Calculated properties

When the gas-phase dissociative ionization e⁻ + Zr(NMe2)2(OH) → Zr(NMe2)(OH) + NMe2⁺ (rearranged) + 2 e⁻ is calculated with ωB97M-V//ωB97X-D3(BJ) (remark: not checked against measurements; a ground state's spin is unsure; spin-contaminated), the thermochemical threshold Eth(0 K) is 9.67 eV. When the reaction O-H* + O-Zr(C5H5)(NMe2)2* → (O)2Zr(C5H5)(NMe2)* + HNMe2 (later ligand exchange; following O-H* + ZrCp(NMe2)3 → O-Zr(C5H5)(NMe2)2* + HNMe2; the grafted Zr is bonded to one O of the surface) on Si(100)-(2×1), with one OH and one H on each dimer, and every OH on the same side of the row (1.18 nm² cell) is calculated with r²SCAN+rVV10 (remark: may be largely strain), the equilibrium length of the product's newly created Zr-O bond is 2.01 angstrom. We ran ωB97X-D3(BJ) on the transition structure for gas-phase ligand exchange, IrCl3 + SiH3N(CH3)2 → Ir(N(CH3)2)Cl2 + SiH3Cl (on the singlet surface) and found that its length of the breaking Ir–Cl bond is 2.43 angstrom, its Mayer bond order (MBO) of the Ir–Cl bond being broken is 0.38, its length of the breaking Si–N bond is 2.65 angstrom, its Mayer bond order (MBO) of the Si–N bond being broken is 0.17, its length of the forming Ir–N bond is 1.94 angstrom and its Mayer bond order of the forming Ir-N bond is 0.94. We ran r²SCAN ΔSCF on r²SCAN+rVV10 geometries on a C atom (bonded to 3 H and C) of intact adsorbed EtSH on bare zinc-blende ZnS(110) (coverage 0.82 per nm²) (remark: not checked against measurements) and found that its C 1s CLS (reference: C bonded to 3 H and C in gas-phase C2H5SH) is -0.31 eV, its initial-state part of the C 1s shift (relative to C bonded to 3 H and C in gaseous EtSH) is 0.85 eV and its final-state (screening) part of the C 1s shift (relative to C bonded to 3 H and C in gaseous EtSH) is -1.16 eV. We ran ωB97M-V/SMD//B3LYP-D4 on the intermediate in the aqueous cleavage of the Sc-O bond of Sc(OH)2(H2O)-OSi(OH)3 (a cluster model of a silicate of Sc) by HF (3 further explicit waters, etchant at 1 mol/L, a path on which the metal first binds the new group; at this point: with the bond whole and a new group other than water on the metal) and found that its Sc(central)–O(leaving) Wiberg index is 0.64, its intrinsic atomic orbital (IAO) charge on the Sc center is 1.37 e, its charge of the departing O atom in the intrinsic atomic orbital basis is -1.00 e and its Wiberg bond index of the newly formed Sc–F bond is 0.64. We ran rev-vdW-DF2//r²SCAN+rVV10 on the etch step *InF + F2(g) → *InF-F + F (on 1 As), where F is shared with In (F2 splitting its F-F bond; once the site has reacted with 1 F2) on clean InAs(110) (in-plane supercell area: 1.57 nm2) (remark: not checked against measurements; a barrierless path may exist; a higher saddle may lie on the way; a lower path may exist; the saddle covers only a later part of the step; the saddle covers only part of the step) and found that its reverse activation energy is 0.07 eV. We ran HSE06 on r²SCAN geometries on an O atom (bonded to 2 Ga and 1 Zn; 2.02 Å from the defect) at interstitial H (charge +1; as a hydroxyl; nearest metals Ga at 2.6 Å, In at 2.7 Å, In at 2.7 Å, Zn at 3.2 Å and Ga at 3.2 Å) in amorphous In-Ga-Zn oxide (In:Ga:Zn = 2:3:1) (remark: such values missed their lab check; a learned potential made the glass; includes a lasting rearrangement of the glass) and found that its C_Q(¹⁷O) is 3.88 MHz. When the reaction Si(acnac)* + Hacnac(g) → Si(acnac)2* + H* (on O) (acnac = 4-iminopent-2-en-2-olate) at a top Si atom (originally bonded to 4 O) on amorphous SiO2 with 1.4 free OH groups per square nanometre (in-plane supercell area: 1.45 nm2) is calculated with r²SCAN+rVV10 (remark: not checked against measurements; a state may be metastable; another Si also takes a fifth neighbour, which the equation doesn't show; one patch of a glass that a learned potential made; the site is in a strained three-membered ring; the surface is metastable, as it has a lower form), the reaction energy of the ligand's uptake is -0.62 eV. When PF3 on Ni-terminated δ-Ni2Si(100) (b < a < c setting) with 15.3 Si nm⁻² preadsorbed (periodic surface cell of 1.05 square nanometres) is calculated with optB88-vdW//rev-vdW-DF2 (remark: the same calculation in rev-vdW-DF2 missed its lab check on clean surfaces), the adsorption energy E_ads (negative = bound) is -0.39 eV. We ran hybrid DFT (HSE06) on a complex of Si incorporated on the Hf sublattice and an O interstitial (Si_Hf–O_i) in ordered Hf0.5Zr0.5O2 (Pc, no. 7) (polar orthorhombic phase, Hf and Zr in alternate (001) planes, charge +1, spin 1/2, about C1 symmetry, nucleus: O with 1 Si at 1.88 Å, 1 Hf at 2.09 Å and 1 Zr at 2.19 Å, 2.43 Å from the atom with the most spin) (remark: this charge is never the stable one) and found that its oxygen-17 hyperfine interaction tensor eigenvalue closest to zero is 3.03 MHz, its ¹⁷O HFC principal value Aii (second largest in magnitude) is 3.23 MHz, its ¹⁷O principal hyperfine coupling constant (largest in magnitude) is -12.1 MHz and its core correction A1c to the ¹⁷O Fermi-contact hyperfine coupling is 3.87 MHz. We ran rev-vdW-DF2 on an ordered monolayer of the carboxylic acid C12H22O2 (R-COOH → RCOO* + ½ H2, R = undec-10-enyl) on clean Al(111) (Γ = 3.63 molecules nm⁻², 1/cell) and found that its N_gauche in the tails is 0 per cell, its number of adsorbate–surface bonds averaged over the molecules is 2 per molecule and its average length of the bonds between the molecule's oxygen and surface aluminum is 1.92 angstrom. When Mo-site Bi in free-standing 2H-MoTe2 single layer is calculated with r²SCAN+rVV10 (remark: such values missed their lab check), the (1−/2−) thermodynamic transition level above the valence band edge is 1.40 eV, the (1−/2−) thermodynamic transition level below the conduction band edge is -0.23 eV and the ε(-1/-2) − E_vac is -3.67 eV. When Al in an interstitial position (Al_i) in hexagonal GaN (q = +3) is calculated with r²SCAN + T-matrix (remark: not checked against measurements; the defect's scattering is probably a little low; a charged defect's resonance can depend on the cell's size), the f_res,min from the phonon scattering phase shifts, sharp or broad resonance is 3.3 THz. When the gas-phase abstraction Mo(N(CH3)2)4 + CH3 → Mo(CH3NCH2)(N(CH3)2)3 + CH4 is calculated with PBE0-D3(BJ)//ωB97X-D3(BJ) (remark: the same calculation in ωB97M-V missed its lab check on activation energies), the enthalpy of the doublet transition state relative to the separated reactants at 298 K is -12.9 kJ/mol. We ran r²SCAN ΔSCF on r²SCAN+rVV10 geometries on an O atom (bonded to C, and to 3 Cu of the surface) of intact adsorbed OCH3 on clean Cu(111) (adsorbed at a surface density of 1.14 × 10¹⁴ per cm²) and found that its EB(O 1s) (EF = 0, calibrated to one experimental line) is 530.91 eV. When the second transition state in the aqueous oxidation of the Si-H bond of Si(SiH3)2(OH)-H (a cluster model of silicon) by ClO⁻ (3 further explicit waters, etchant at 1 mol/L, multistep oxidation; at this point: H-O forms, Si-H breaks and O-Cl breaks) is calculated with B3LYP-D4/C-PCM, the distance between the central Si and the leaving H is 1.574 angstrom and the absolute value of the imaginary frequency is 421 1/cm. When an ordered monolayer of the alcohol C4H10O (R-OH → RO* + H*, R = butyl, H* on a surface anion) on adsorbate-free rutile-type SnO2(110) (Γ = 4.66 molecules nm⁻², 2/cell) is calculated with r²SCAN+rVV10 on rev-vdW-DF2 geometries (remark: not checked against measurements; sensitive to the slab's thickness; protons moved, so the layer isn't quite the equation's product), the average reaction energy per adsorbate (uncoated surface and gas as reference, negative = favourable) is -1.91 eV. We ran binary-encounter-Bethe (BEB) theory on G0W0 levels//ωB97X-D3(BJ) on gaseous Rh(C5Me5)(CO)2 (name: dicarbonyl(pentamethylcyclopentadienyl)rhodium) (remark: not checked against measurements) and found that its total electron-impact ionization cross section at 50 eV is 36.9 Å², its total electron-impact ionization cross section at 70 eV is 39.2 Å², its total electron-impact ionization cross section at 100 eV is 38.3 Å², its total electron-impact ionization cross section at 200 eV is 30.8 Å², its total electron-impact ionization cross section at 500 eV is 18.3 Å² and its total electron-impact ionization cross section at 1000 eV is 11.1 Å². When the ligand transfer F* + AlCl(CH3)2 → CH3* + AlFCl(CH3), which hands CH3 to a top Ba atom (originally bonded to 7 F) on BaF2(111) surface (in-plane supercell area: 1.48 nm2) is calculated with transition-state theory on ωB97M-V//r²SCAN+rVV10 (remark: r2SCAN+rVV10 missed its lab check on barriers; a higher saddle may lie on the way; a lower path may exist; the products lie above the transition state), the log10 of the first-order rate constant in s⁻¹ for reaction of the adsorbed reactant at 150 °C is -19.0, the log10 of the first-order rate constant in s⁻¹ for reaction of the adsorbed reactant at 250 °C is -12.8 and the log10 of the first-order rate constant in s⁻¹ for reaction of the adsorbed reactant at 350 °C is -8.7. We ran LAK on r²SCAN geometries on an O atom (bonded to 2 Ga and 2 Zn; to 2 Ga and 1 Zn without the defect; 3.12 Å from the defect) at an O vacancy (charge +2; the missing O was bonded to 1 Ga and 2 Zn; nearest metals Zn at 2.5 Å, Zn at 2.5 Å, Ga at 2.8 Å, Ga at 3.1 Å and Ga at 3.4 Å) in amorphous GaZnO_x (Ga/Zn = 1/1) (remark: such values missed their lab check; a learned potential made the glass; includes a lasting rearrangement of the glass) and found that its C_Q(¹⁷O) is -2.56 MHz. We ran HISS on interstitial H near the interface of pseudomorphic Si on Si0.75Ge0.25(001) (2.7 Å into the Si0.75Ge0.25 from interface 1, 2 Si neighbours at charge +1, 1 Si at charge -1) (remark: one site in one model; shallow levels aren't counted) and found that its preferred charge state in the p-type limit (Fermi level at the Si0.75Ge0.25 VBM) is 1 e and its favored charge state under n-type-limit conditions, EF = EC of Si0.75Ge0.25 is -1 e. We ran r²SCAN ΔSCF on a complex of C incorporated on the B sublattice and Mg incorporated on the B sublattice (C_B–Mg_B) in cubic BN (charge -2, atom: N with 1 C at 1.41 Å, 2 B at 1.50 to 1.52 Å and 1 Mg at 1.82 Å, 1.4 Å from the defect) (remark: such values missed their lab check) and found that its N 1s binding energy shift with respect to the pristine bulk is -1.66 eV, its initial-state N 1s binding-energy shift with respect to the pristine crystal is -1.87 eV and its core-hole screening component of the nitrogen 1s XPS chemical shift vs. the defect-free crystal is 0.21 eV. We ran DFT-PBEsol on the band of the C-C stretch of CH bonded to two C and Ru (the 3rd highest in wavenumber of 4 such; one mode per cell) at the reacting site after the step RuCp2 → C10H9Ru* + H* (RuCp2 dissociates at a C-H bond of a ring) on clean Ru(0001) (slab model with a cell area of 1.0 nm²) (remark: such values missed their lab check in r2SCAN+rVV10; the product may have lower forms) and found that its harmonic vibrational frequency is 1111 1/cm. When the ligand transfer F* + HBr → Br* + HF, which hands Br to a top La atom (originally bonded to 9 F) on LaF3(0001) surface (in-plane supercell area: 1.33 nm2) is calculated with ωB97M-V//r²SCAN+rVV10 (remark: r2SCAN+rVV10 missed its lab check on barriers; a lower path may exist; a more strongly bound state lies off this path), the highest overall barrier between any state and a later state, with the desorption step counted is 0.50 eV. We ran harmonic transition-state theory on r²SCAN+rVV10//rev-vdW-DF2 on the reaction Rh(cod)(Cp)* → Rh(cod)* + (Cp)* on Rh(211) precovered with 1.1 (Cp) per nm² (1.78 nm² cell, cod: 1,5-cyclooctadiene) (remark: the same calculation in rev-vdW-DF2 missed its lab check on clean surfaces' barriers; the slab's lower magnetic state isn't used; may be too fast, as any rise to the separated fragments isn't counted) and found that its log10 of the unblocked reaction probability per gas-surface encounter at 300 °C (no blocking by the layer) is 0.0. When Cu migration by the vacancy mechanism in Ni2Al3 (P-3m1) (on Al's site, paired with a vacancy of Al) is calculated with optB86b-vdW on r²SCAN geometries (remark: not checked against measurements; the host rearranges differently round the pair and the lone vacancy; in the lowest pair an atom of Ni has filled the Al vacancy and left its own site empty), the impurity–vacancy binding energy (positive if attractive) is 0.23 eV. We ran r²SCAN on HSE06 geometries on B on Al's site next to Li on Al's site in wurtzite AlN (P63mc) (charge -1, spin 1/2, about C1 symmetry, nucleus: N with 4 Al at 1.88 to 1.90 Å, 2.93 Å from the atom with the most spin) and found that its ¹⁴N NQCC is -0.10 MHz and its net spin within the atom's Voronoi cell is 0.025 electrons. We ran PBE0-D3(BJ)/SMD//B3LYP-D4 on Si-Si bond oxidation by H2O2 in water (silicon cluster model Si(SiH3)(OH)2-SiH3) (1 explicit waters beyond the reactants, c(etchant) = 1 mol/L, multistep oxidation) (remark: this method missed its lab check; the change with temperature is unreliable) and found that its log₁₀(k_TST/s⁻¹) per bond (80 °C, [etchant] = 1 M) is -4.5. We ran RPBE on rescaled r²SCAN geometries on an added chlorine atom in amorphous W36Si14N50 (averaged over supercells, no ZPE correction) (remark: not checked against measurements; a cell of the glass isn't fully settled; the settled glass's own saddles weren't calculated, which makes the barrier unsure; leaves out a cell with no converged saddle; for H in metallic glasses such barriers are mostly above the measured ones; a learned potential made the glass) and found that its activation energy for permeation per atom relative to Cl2 gas is 3.52 eV and its Ea for diffusion is 3.90 eV. We ran PBEsol on r²SCAN geometries on H on O's site (1.6 Å into the monoclinic HfO2(001) from the electrode's outer plane; nearest its centre are H at 0.0 Å, Ti at 1.8 Å and Hf at 2.0 Å) in a stack of Ti3AlC–monoclinic HfO2–Ti3AlC junction with all three layers (001)-oriented (remark: atoms' shifts narrowly missed their lab check; one small model of the interface; the stack's own moments are left out) and found that its initial-state O 1s binding energy shift due to the defect, for a single atom 2.8 Å from the defect centre is -0.06 eV, its initial-state Al 2p binding energy shift due to the defect, for a single atom 3.2 Å from the defect centre is 0.02 eV, its initial-state Ti 2p binding energy shift due to the defect, for a single atom 3.4 Å from the defect centre is -0.02 eV, its initial-state Al 2p binding energy shift due to the defect, for a single atom 3.6 Å from the defect centre is 0.02 eV, its initial-state O 1s binding energy shift due to the defect, for a single atom 3.6 Å from the defect centre is 0.11 eV and its defect-induced O 1s core-level binding energy shift (initial-state approximation, single atom at 3.7 Å from the defect centre, lower-valued of 2 groups there) is -0.26 eV. When InMe3 adsorbed on GaAs(110), with one OH on each top Ga and one H on each top As (molecular adsorption, coverage 0.74 nm⁻²) is calculated with r²SCAN+rVV10 (remark: the surface is metastable, as it has a lower form; at best metastable, as a reacted form is lower in r2SCAN+rVV10), the Bader net charge on the adsorbed molecule or its fragments is -0.05 e and the shift in the local vacuum level above the surface upon adsorption is 0.19 eV. We ran r²SCAN on rescaled RPBE geometries on I in an interstitial position (I_i) in Ni (Fm-3m, no. 225) (ferromagnetic, I takes a site of Ni and pushes that atom out, under 1 bar each of HI and H2, if no compound forms) (remark: not checked against measurements; the lowest interstitial has a host atom off its site, which may take a high barrier to reach; in the undisturbed crystal it would dissolve less, bind to vacancies more strongly and perhaps move faster; the small cell strains the interstitial, raising its energy; this functional tends to overestimate metals' moments) and found that its log10 of the equilibrium concentration of dissolved I in atoms per host atom at 100 °C is -110.1, its log10 of the equilibrium concentration of dissolved I in atoms per host atom at 400 °C is -62.6 and its log10 of the equilibrium concentration of dissolved I in atoms per host atom at 800 °C is -40.5.